Calculated properties

| formula | symmetry | case | functional | remark | result |
|---|---|---|---|---|---|
| ordered Hf0.5Zr0.5O2 | P21 | Re atom occupying a Hf lattice site (Re_Hf), an ordered alloy | r²SCAN | - | nearest-neighbour distance dNN of Re (neighbour: O), charge 0 2.01 Å; Re off-site displacement, q = 0 0.27 Å; nearest-neighbour distance dNN of Re (neighbour: O), charge -1 2.03 Å; Re off-site displacement, q = -1 0.44 Å; nearest-neighbour distance dNN of Re (neighbour: O), charge -3 2.06 Å; Re off-site displacement, q = -3 0.72 Å |
| o-hafnium oxide | Pca21 | complex formed by a Sr atom occupying a Hf lattice site and a Sr atom occupying a Hf lattice site (Sr_Hf–Sr_Hf), charge -1, spin 1/2, about C1 symmetry, nucleus: Hf with 7 O at 2.04 to 2.22 Å, 2.1 Å from the atom with the most spin | HSE06 | the electron may be partly the host's own | ∫(ρ↑ − ρ↓) dV over the atom's Voronoi cell -0.012 electrons; s-orbital spin population in the atom's PAW sphere -0.001 electrons; integrated d spin density inside the atomic PAW sphere -0.012 electrons |